Computed values

## trigonal intermetallic Ir2Rh3Co5 [P3m1, No. 156], substitutional iron impurity at the cobalt site (FeCo) (site 3 of 5), dopant: Fe, 20%
r²SCAN results
electronic DOS in a window of about ±0.4 eV centered on the Fermi energy: 0.987 states/eV per atom
DOS spin polarization near E_F: -14.75 %
total spin magnetic moment of the cell: 11.9 μB
largest local spin magnetic moment μ_spin: 3.123 μB

## hexagonal lanthanum scandium nickel phosphide (LaScNiP2) [P63mc, No. 186], (10-10) surface plane, thickness t = 3.5 Å
r²SCAN results
conduction band minimum below the vacuum level: 2.54 eV

## cubic intermetallic MnCo7 [Fm-3m, No. 225], neutral helium at an interstitial site (He_{i}), 32-atom host supercell, Co-rich regime
r²SCAN results
remark: doubtful
ΔE_f: 4.77 eV

## monoclinic cesium lead zinc sulfide (Cs2PbZn2S4) [C2/m, No. 12], (010) surface plane, thickness t = 4.0 Å
r²SCAN results
conduction band minimum below the vacuum level: 2.04 eV

## RhAl3 [P42/mnm], Ir substituting for Rh, 1 in 8
PBEsol results
substitution energy: 0.11 eV

## rhombohedral intermetallic Pt3Cu4(11-20) surface [R3m, No. 160], thickness t = 4.0 Å
HISS results
remark: doubtful: it includes the strain energy of another functional's geometry
surface energy σ: 1.97 J/m^2

## orthorhombic Pb2CdSeTe2(010) surface [Imm2, No. 44], thickness t = 9.3 Å
HISS+SOC results
remark: doubtful: this k-mesh is coarse for a metal
ionisation energy: 4.80 eV

## cubic perovskite SrSiO3, substitutional bismuth impurity at the strontium site (BiSr), 1 of 8 replaced
r²SCAN results
remark: doubtful
total spin magnetic moment of the cell: 0.406 μB
largest local spin magnetic moment μ_spin: 0.033 μB

## trigonal intermetallic Ti3MoAl2 [P-3m1, No. 164]
LDA results
remark: doubtful: it includes the strain energy of another functional's geometry
ΔH_f: -0.37 eV atom⁻¹

## rubidium ruthenium fluoride (RbRuF6), (11-20)-oriented film, with a thickness of about 8 Å
HSE06 results
largest local spin magnetic moment μ_spin: 1.897 μB

## tetragonal intermetallic BaIn4Ga3 [P4/mmm, No. 123], substitutional strontium impurity at the barium site (SrBa), 1 of 4 replaced
HSE06 results
substitution energy: 0.54 eV

## rhombohedral perovskite BiAlO3
vdW-DF-cx results
computed maximum gap around the Fermi energy: 2.884 eV
computed highest occupied to lowest unoccupied eigenvalue gap: 2.884 eV